ScAgGa (space group Immm), (100) surface, 6.7 Å film
functional: DFT-HSE06
remark: doubtful: it includes the strain energy of another functional's geometry
E_surf: 1.43 J/m2

K2TeSe3 (space group P21/c), (001) surface, 12.5 Å film
functional: PET-OMAD-S (machine-learned potential)
E_surf: 0.11 J/m2

RhCo (110) surface (space group I4_1/amd), 6.4 Å film
functional: DFT-PBEsol
E_surf: 2.77 J/m2

InGaSe3 (space group Cc), (010) surface, 17.9 Å film
functional: DFT-r2SCAN
E_surf: 0.36 J/m2

Nb5TiC6 (010) surface (space group C2/m), 9.4 Å film
functional: DFT-HSE06
remark: doubtful: it includes the strain energy of another functional's geometry
E_surf: 3.44 J/m2

Co3PtCu3 (11-20) surface (space group R3m), 5.1 Å film
functional: EAM (force field)
E_surf: 2.15 J/m2

Y6In2C (111) surface (space group Fm-3m), 22.4 Å film
functional: DFT-r2SCAN
E_surf: 1.03 J/m2

Zr8Au (100) surface (space group I4/mmm), 4.8 Å film
functional: DFT (LDA)
remark: doubtful: it includes the strain energy of another functional's geometry
E_surf: 2.16 J/m2

In2TeMoO8 (010) surface (space group Cmmm), 3.5 Å film
functional: mBEEF
remark: doubtful: it includes the strain energy of another functional's geometry
E_surf: 0.69 J/m2

Cu3Au-type Ni3In (311) surface, 6.7 Å film
functional: HISS
remark: doubtful: it includes the strain energy of another functional's geometry
E_surf: 0.74 J/m2

ZnSe (010) surface (space group Pmmn), 6.1 Å film
functional: DFT-HSE06
E_surf: 0.22 J/m2
experimental value: ZnSe (F-43m): surface energy 0.6 J/m² ((110) face, fracture energy, fracture experiments)

InAl2B2As5 (11-20) surface (space group R3m), 3.8 Å film
functional: HISS
remark: doubtful: it includes the strain energy of another functional's geometry
E_surf: 0.40 J/m2

CaY2Zn2 (101) surface (space group P4/mbm), 11.8 Å film
functional: DFT-r2SCAN
E_surf: 1.00 J/m2

Sc2Pd2Ag (space group P4/mbm), (100) surface, 11.0 Å film
functional: SOGGA
remark: doubtful: it includes the strain energy of another functional's geometry
E_surf: 1.62 J/m2

L21 ZrCo2Al (110) surface, 10.6 Å film
functional: DFT (LDA)
remark: doubtful: it includes the strain energy of another functional's geometry
E_surf: 2.21 J/m2

ZrAuAl2 (space group Cmcm), (010) surface, 15.3 Å film
functional: DFT-PBEsol
E_surf: 1.79 J/m2

BaO3 (010) surface (space group Aea2), 14.3 Å film
functional: optB88-vdW
E_surf: 0.55 J/m2

Ba3Au (110) surface (space group Cmcm), 12.6 Å film
functional: TM
remark: doubtful: it includes the strain energy of another functional's geometry
E_surf: 0.53 J/m2

Fe2Co (space group P-3m1), (10-10) surface, 10.3 Å film
functional: DFT-r2SCAN
E_surf: 2.90 J/m2

Sn2Ge3Se4Te (space group Cm), (010) surface, 6.1 Å film
functional: DFT-PBEsol
E_surf: 0.42 J/m2

Hf2Ti2BiSb (space group I4mm), (100) surface, 4.0 Å film
functional: DFT-HSE06
remark: doubtful: it includes the strain energy of another functional's geometry
E_surf: 1.63 J/m2

rutile-type MoO2 (110) surface, 10.4 Å film
functional: DFT-r2SCAN
E_surf: 1.69 J/m2

Mg3RhAg2 (101) surface (space group P4/mmm), 9.1 Å film
functional: PET-MAD-S 1.6 (machine-learned potential)
E_surf: 1.37 J/m2

Pd2Cu (110) surface (space group I4/mmm), 9.6 Å film
functional: DFT-r2SCAN
E_surf: 1.75 J/m2

AgCd2AlO4 (space group I-42m), (100) surface, 10.1 Å film
functional: DFT-r2SCAN
E_surf: 1.32 J/m2

Sc4HfN5 (010) surface (space group Immm), 4.5 Å film
functional: DFT-HSE06
remark: doubtful: it includes the strain energy of another functional's geometry
E_surf: 1.47 J/m2

La2Ni2Au (space group Cmmm), (110) surface, 11.3 Å film
functional: DFT-HSE06
remark: doubtful: it includes the strain energy of another functional's geometry
E_surf: 1.14 J/m2

Hf2Pt2InSb (110) surface (space group I-42d), 6.7 Å film
functional: HSEsol
remark: doubtful: it includes the strain energy of another functional's geometry
E_surf: 2.07 J/m2

Al2PN (010) surface (space group Cm), 5.2 Å film
functional: DFT-r2SCAN
E_surf: 1.30 J/m2

CuSnSb (11-20) surface (space group P3m1), 8.1 Å film
functional: DFT-HSE06
remark: doubtful: it includes the strain energy of another functional's geometry
E_surf: 0.60 J/m2

NiV2S4 (010) surface (space group C2/m), 4.8 Å film
functional: DFT-r2SCAN
E_surf: 0.64 J/m2

KTlI2 (11-20) surface (space group R-3m), 9.8 Å film
functional: DFT-r2SCAN
E_surf: 0.17 J/m2